Simulation summary

W (110), bare, MoCl5 adsorbed on a full inhibitor layer of butylsilane (bound by SiH3(nBu) → SiC4H11* + ½ H2; 4.7 per nm²), less one molecule per cell,, 10 Pa gas pressure, 1.48 nm² cell by transition-state theory on rev-vdW-DF2//r2SCAN+rVV10 (remark: not checked against measurements; the adsorbed precursor is ionized, so this holds only at about one per cell; the reference layer relaxed to a lower form; with estimated vibrations) -> lg θ_eq for molecular adsorption at 400 °C, with no reactions considered -1.5
amorphous MoO3 with 4.1 OH per nm² (a model of molybdenum's native oxide), carrying the product of O-H* + Ru(EtCp)(NC4H4) → O-Ru(EtCp)* + pyrrole, reaction Ru(EtCp)* + H2 → RuH(EtCp)* + H* (with that H on an atom that held the fragment), 1.46 nm² cell, gas at 10 Pa by transition-state theory on rev-vdW-DF2//r2SCAN+rVV10 (remark: not checked against measurements; from a constrained structure, not a true saddle; one patch of a glass that a learned potential made; the precursor's own reaction is doubtful; the product can fall back, so it assumes a further step that takes 1 s; with estimated vibrations) -> log10 of the net turnover frequency in s⁻¹ at 150 °C, neglecting competing reactions -11.3, log10 of the net turnover frequency in s⁻¹ at 250 °C, neglecting competing reactions -11.1, log10 of the net turnover frequency in s⁻¹ at 350 °C, neglecting competing reactions -11.0, log10 of the net turnover frequency in s⁻¹ at 450 °C, neglecting competing reactions -10.9